Calculated properties

Within LC-ωPBE, an O vacancy near the interface of a-SiO2 on ML MoS2 (4.5 Å into the amorphous SiO2 from interface 1, total charge 0, reaction: Si-Si + a free H atom → Si• + H-Si, or a bridge of H) (remark: one path at one site in one model; may include a change elsewhere in the stack; the start is hardly a minimum; not checked against measurements) is found to have an initial-state energy vs. neutral site plus a gas-phase H atom of 0.13 eV.